Calculated properties

InGaZnO$_{4}$ (amorphous, low density, 5.53 g/cm³), O atom (bonded to 3 In and 1 Zn; 3.91 Å from the defect) at an O vacancy holding one H (charge +1; as H on metal; the missing O was bonded to 4 In; nearest metals In at 2.2 Å, In at 2.3 Å, In at 2.5 Å, In at 2.5 Å and Ga at 3.5 Å); DFT (r2SCAN) (remark: not checked against measurements; a learned potential made the glass; without the cell's charged background, about 0.2 eV higher per unit of positive charge; with the core hole its sign may differ); O 1s binding energy shift in the initial-state approximation, relative to the O mean in the pristine film 0.17 eV; defect-induced initial-state shift in the O 1s binding energy of the same atom 0.01 eV
(2×1)-reconstructed Si(100) surface with each dimer atom capped by one Cl, C atom (in C2H6N; bonded to 3 H and N; one of 4 alike) of reacted Sn(NMe2)4 (split into C4H12Cl2N2Sn (with Cl2 from the slab, with no bond to the surface) and 2 × C2H6N (on Si)), surface coverage 0.85 nm⁻²; PBEsol ΔSCF on r2SCAN+rVV10 geometries (remark: not checked against measurements; other products may be lower); shift in C 1s binding energy from that of C bonded to 3 H and N in tetrakis(dimethylamido)tin(IV) vapour -0.72 eV
PtAl$_{2}$ (platinum dialuminide) (Fm$\bar{3}$m, No. 225), off-center O on Pt's site; r2SCAN + defect scattering theory (remark: not checked against measurements); dρ_0/dc (c → 0) 13.8 μΩ cm per at.%
Ag (Fm-3m), Ag vacancy at the intrinsic stacking fault on (111), relative to its site in the bulk; PBEsol on rescaled r2SCAN geometries (VASP) (remark: not checked against measurements); E$_{seg}$ (hexagonal stacking, 1.2 Å from the fault midplane) 0.001 eV; relative energy of the site with local cubic stacking at a distance of 3.6 Å from the middle of the fault 0.004 eV
(110) surface of tungsten, initially bare, with 3.5 hydrogen atoms added per square nanometer, recoil ejection of H from the surface, outermost surface H, 3-fold coordinated to W, one run after a 3.352 eV kick straight out along the normal, lateral cell area 0.85 nm², 0 K; r2SCAN molecular dynamics; vertical rise Δz of H at 2.18 fs 0.54 Å; vertical rise Δz of H at 4.72 fs 1.07 Å; vertical rise Δz of H at 8.14 fs 1.58 Å; vertical rise Δz of H at 12.28 fs 2.01 Å; vertical rise Δz of H at 20.51 fs 2.58 Å
gaseous triethylaluminium (AlEt3), Al atom (bonded to 3 C), in the isolated-molecule limit; r2SCAN ΔSCF on r2SCAN+rVV10 geometries (remark: its lab check passed, but lacked some of these elements; its calibration, in a metal, may not carry over); binding energy E$_{b}$ of the aluminum 2p3/2 level with respect to the vacuum level on a scale anchored to one measured peak 78.90 eV
gas-phase dissociation hmds⁺ (rearranged) → (CH3)2SiNSi(CH3)3 + CH3⁺, parent molecule: bis(trimethylsilyl)aminyl radical; ωB97M-V//ωB97X-D3(BJ) (remark: not checked against measurements); ΔE$_{diss}$(0 K) 5.78 eV
amorphous InGaZnO_x (In/Ga/Zn molar ratio 1/1/2), Zn atom (bonded to 3 O at 1.85 to 1.93 Å), defect-free quenched configuration #1; r2SCAN with semicore states (remark: such values missed their lab check; a learned potential made the glass); ⁶⁷Zn quadrupole coupling C_Q (eQV_zz/h) 52.8 MHz
MoOBr3 adsorbed on Mo(110) precovered with 8.0 O per nm², 1.12 nm² cell; r2SCAN+rVV10//rev-vdW-DF2 (remark: the same calculation in rev-vdW-DF2 missed its lab check on clean surfaces; the layer rearranges into a higher form than its reference, and a lower one may exist); adsorption energy ΔE$_{ads}$ (exothermic negative) -4.53 eV; shift in adsorption energy vs. the clean surface (positive if weaker) 1.89 eV
MoNF* decomposition to MoN* + F* over Mo/N-terminated β-Mo$_{2}$N(001); optB88-vdW//rev-vdW-DF2 (remark: the same calculation in rev-vdW-DF2 missed its lab check); activation energy (E$_{a}$) relative to the adsorbed reactant state 1.16 eV
Cu$_{2}$O (cuprous oxide) (Pn$\bar{3}$m, No. 224), pair made of a H interstitial defect and a H interstitial defect, ground-state structure at each charge state q; hybrid DFT (HSE06) (remark: the supercell may bias an open shell's anisotropy; not checked against measurements); defect level E(+1/0) − E$_{v}$, hydrostatic strain with ΔV/V₀ = -1.5% 0.263 eV; defect level E(+1/0) − E$_{v}$, hydrostatic strain with ΔV/V₀ = +1.5% 0.280 eV; charge transition level ε(+1/0) relative to the VBM at -2% biaxial strain in the (001) plane, most favorable defect orientation 0.164 eV; charge transition level ε(+1/0) relative to the VBM at +2% biaxial strain in the (001) plane, most favorable defect orientation 0.148 eV; Fermi level above E$_{V}$ at which the stable charge state changes between +1 and 0, for the lowest-energy defect orientation at -1% strain under uniaxial stress along [110] 0.245 eV; Fermi level above E$_{V}$ at which the stable charge state changes between +1 and 0, for the lowest-energy defect orientation at +1% strain under uniaxial stress along [110] 0.241 eV
gas-phase ion-pair formation e⁻ + Ru(CO)(CNMe) → Ru(CO)⁺ + CNMe⁻ (as loosely held pieces) + e⁻, CNMe: methyl isocyanide; r2SCAN-D4//ωB97X-D3(BJ) (remark: not checked against measurements; a ground state's spin is unsure); 0 K thermochemical threshold energy 9.95 eV
amorphous InGaZnO_x (In/Ga/Zn molar ratio 4/2/3), Ga atom (bonded to 4 O; 2.32 Å from the defect) at interstitial H (charge -1; as H on metal; nearest metals In at 1.8 Å, Ga at 2.3 Å, Ga at 2.7 Å, Zn at 2.8 Å and Zn at 3.0 Å); DFT (r2SCAN) (remark: such values missed their lab check; a learned potential made the glass; usually not the lowest form at this charge); ⁷¹Ga quadrupolar coupling constant C_Q 16.0 MHz; electric field gradient asymmetry parameter 0.71
H$_{2}$O/θ-TaN(0001), bare Ta termination, coverage 1.12 per nm², reacted: split into O (on Ta) and 2 × H (on Ta), 2 O-H bonds opened; r2SCAN+rVV10 (remark: this method missed its lab check; the surface is metastable, as it has a lower form; other products may be lower); reactive adsorption energy from the gas (negative if exothermic) -5.94 eV
TiN(100) (clean surface), reaction InCp → C5H4In* + H* (by C-H scission, on the surface's metal atoms; InCp = (cyclopentadienyl)indium), 1.16 nm² surface unit cell; optB88-vdW//r2SCAN+rVV10 (remark: not checked against measurements; its electronic state is in doubt); ΔE, separated reactants → adsorbed products 0.13 eV
amorphous Ga-Zn-O with Ga:Zn = 1:2, O atom (bonded to 2 Ga and 1 Zn; 3.58 Å from the defect) at interstitial H (charge -1; as H on metal; nearest metals Ga at 1.5 Å, Zn at 2.2 Å, Zn at 2.3 Å, Zn at 2.9 Å and Zn at 3.4 Å); HSE06 on r2SCAN geometries (remark: such values missed their lab check; a learned potential made the glass; usually not the lowest form at this charge); electric quadrupole coupling constant C_Q of the O-17 nucleus 5.31 MHz